DFT results

With r2SCAN+U, we obtain for monoclinic FeLiNaO₃ (C2/c) a mass density of 3.81 g/cc and an E_hull (compound itself excluded from the hull) of 8 meV atom⁻¹.
With r2SCAN+U, we obtain for monoclinic HO₄V₂ (Pm) a mass density of 4.36 g/cc and an E_hull (compound itself excluded from the hull) of 30 meV atom⁻¹.
Calculations on tetragonal CrNa₂O₄Rb (I4̄2m) with r2SCAN+U yield a mass density of 3.31 g/cc and an E_hull (compound itself excluded from the hull) of 6 meV atom⁻¹.
With r2SCAN+U, we obtain for triclinic F₇GaLiMn (P1̄) a mass density of 4.03 g/cc and an E_hull (compound itself excluded from the hull) of 23 meV atom⁻¹.
With r2SCAN+U+rVV10, we obtain for monoclinic CrF₂O (C2/c) a mass density of 4.00 g/cc, an E_hull (compound itself excluded from the hull) of 132 meV atom⁻¹ and a D(EF) of 0.10 per eV per atom.
Calculations on orthorhombic Cl₃Ni (Fdd2) with PBE yield a mass density of 3.01 g/cc, an E_hull (compound itself excluded from the hull) of 7 meV atom⁻¹ and a cohesive energy per atom of 2.78 eV per atom.
Calculations on rhombohedral BiIn₂ (R3̄m) with r2SCAN yield a mass density of 8.38 g/cc, a cohesive energy per atom of 2.37 eV per atom and a D(EF) of 0.43 per eV per atom.
With r2SCAN+U, we obtain for rhombohedral Fe₃O₈Zn₂ (R3̄m) a mass density of 5.03 g/cc and an E_hull (compound itself excluded from the hull) of 159 meV atom⁻¹.